First-principles data

[r2SCAN+rVV10] Zn3MnSe4 (zinc manganese selenide) in P-43m: piezoelectric coefficient e_33 along the direction of its maximum = 0.06 C m⁻², highest longitudinal piezoelectric charge constant = 1.0 pC/N, maximum shear-mode piezoelectric charge coefficient = 1.6 pC/N, piezoelectric d coefficient for hydrostatic loading = 0.0 pC/N, largest thin-film transverse piezoelectric coefficient e31,f = 0.06 C m⁻²
[PBEsol] InAl2N3 in Cmc21: piezoelectric coefficient e_33 along the direction of its maximum = 1.49 C m⁻², highest longitudinal piezoelectric charge constant = 6.6 pC/N, largest g_33 over all crystal orientations = 56.8 mV m/N, maximum shear-mode piezoelectric charge coefficient = 8.4 pC/N, piezoelectric d coefficient for hydrostatic loading = 0.6 pC/N, maximum thickness-mode coupling k_t² for longitudinal bulk acoustic waves = 6.4 %
[PBEsol] brownmillerite Sr2In2O5 in Ima2: piezoelectric coefficient e_33 along the direction of its maximum = 0.94 C m⁻², highest longitudinal piezoelectric charge constant = 9.6 pC/N, largest g_33 over all crystal orientations = 61.4 mV m/N, maximum shear-mode piezoelectric charge coefficient = 15.1 pC/N, piezoelectric d coefficient for hydrostatic loading = 0.3 pC/N, maximum thickness-mode coupling k_t² for longitudinal bulk acoustic waves = 3.6 %
[r2SCAN] InCrTeO6 in P321: piezoelectric coefficient e_33 along the direction of its maximum = 0.14 C m⁻², highest longitudinal piezoelectric charge constant = 0.7 pC/N, maximum shear-mode piezoelectric charge coefficient = 1.7 pC/N, piezoelectric d coefficient for hydrostatic loading = 0.0 pC/N, largest thin-film transverse piezoelectric coefficient e31,f = 0.26 C m⁻²
[r2SCAN] Mg2TaN3 (magnesium tantalum nitride) in Cmc21: piezoelectric coefficient e_33 along the direction of its maximum = 1.56 C m⁻², highest longitudinal piezoelectric charge constant = 24.5 pC/N, largest g_33 over all crystal orientations = 174.6 mV m/N, maximum shear-mode piezoelectric charge coefficient = 27.9 pC/N, piezoelectric d coefficient for hydrostatic loading = 6.0 pC/N, maximum thickness-mode coupling k_t² for longitudinal bulk acoustic waves = 15.4 %
[r2SCAN+U] NaCa3MgFeSi4O14 in P1: piezoelectric coefficient e_33 along the direction of its maximum = 0.44 C m⁻², largest thin-film transverse piezoelectric coefficient e31,f = 0.75 C m⁻²
[r2SCAN] Na2ZnGeO4 in Pc: piezoelectric coefficient e_33 along the direction of its maximum = 0.95 C m⁻², highest longitudinal piezoelectric charge constant = 16.9 pC/N, largest g_33 over all crystal orientations = 206.0 mV m/N, maximum shear-mode piezoelectric charge coefficient = 26.0 pC/N, piezoelectric d coefficient for hydrostatic loading = 3.9 pC/N, maximum thickness-mode coupling k_t² for longitudinal bulk acoustic waves = 12.3 %